PrIr₂B₂ in #70 / DFT-r2SCAN / shear modulus 59 GPa / Young's modulus 162 GPa
Ag2Ga2Se3S in C2 / r²SCAN+rVV10 / volume 23.4 Å³ per atom